## Sc₂SiTe (space group R3̄m)
Ziman's formula (on r²SCAN's electron-phonon coupling, with PBEsol's spin-orbit correction) results
temperature coefficient of the phonon-limited resistivity at 300 K (r2SCAN, with any spin-orbit correction): 0.394 % per K

## C40 TaSi2 (space group P6422)
Ziman's formula (on r²SCAN's electron-phonon coupling, with PBEsol's spin-orbit correction) results
temperature coefficient of the phonon-limited resistivity at 300 K (r2SCAN, with any spin-orbit correction): 0.397 % per K

## Ta₂Mo₂C₃ (space group C2/m)
Ziman's formula (on r²SCAN's electron-phonon coupling, with PBEsol's spin-orbit correction) results
temperature coefficient of the phonon-limited resistivity at 300 K (r2SCAN, with any spin-orbit correction): 0.398 % per K

## Zr₃SnO (space group Cmcm)
Ziman's formula (on r²SCAN's electron-phonon coupling, with PBEsol's spin-orbit correction) results
temperature coefficient of the phonon-limited resistivity at 300 K (r2SCAN, with any spin-orbit correction): 0.372 % per K

## Zr₂Be₂Tl (space group Cmmm)
Ziman's formula (on r²SCAN's electron-phonon coupling, with PBEsol's spin-orbit correction) results
temperature coefficient of the phonon-limited resistivity at 300 K (r2SCAN, with any spin-orbit correction): 0.399 % per K

## Ac₂Cu (space group C2/m)
Ziman's formula (on r²SCAN's electron-phonon coupling, with PBEsol's spin-orbit correction) results
temperature coefficient of the phonon-limited resistivity at 300 K (r2SCAN, with any spin-orbit correction): 0.338 % per K

## MgHf₃N₄ (space group I4/mmm), spin-orbit: if heavy
Ziman's formula (on r²SCAN's electron-phonon coupling, with PBEsol's spin-orbit correction) results
temperature coefficient of the phonon-limited resistivity at 300 K (r2SCAN, with any spin-orbit correction): 0.430 % per K

## NaHgIn₄ (space group Cmmm)
Ziman's formula (on r²SCAN's electron-phonon coupling, with PBEsol's spin-orbit correction) results
temperature coefficient of the phonon-limited resistivity at 300 K (r2SCAN, with any spin-orbit correction): 0.337 % per K

## CaTh4Bi5 (space group Immm)
Ziman's formula (on r²SCAN's electron-phonon coupling, with PBEsol's spin-orbit correction) results
temperature coefficient of the phonon-limited resistivity at 300 K (r2SCAN, with any spin-orbit correction): 0.340 % per K

## antiperovskite La₃PbC
Ziman's formula (on r²SCAN's electron-phonon coupling, with PBEsol's spin-orbit correction) results
temperature coefficient of the phonon-limited resistivity at 300 K (r2SCAN, with any spin-orbit correction): 0.363 % per K

## Hf₂AlGe₃ (space group Amm2)
Ziman's formula (on r²SCAN's electron-phonon coupling, with PBEsol's spin-orbit correction) results
temperature coefficient of the phonon-limited resistivity at 300 K (r2SCAN, with any spin-orbit correction): 0.368 % per K

## B27 hafnium monoboride
Ziman's formula (on r²SCAN's electron-phonon coupling, with PBEsol's spin-orbit correction) results
temperature coefficient of the phonon-limited resistivity at 300 K (r2SCAN, with any spin-orbit correction): 0.415 % per K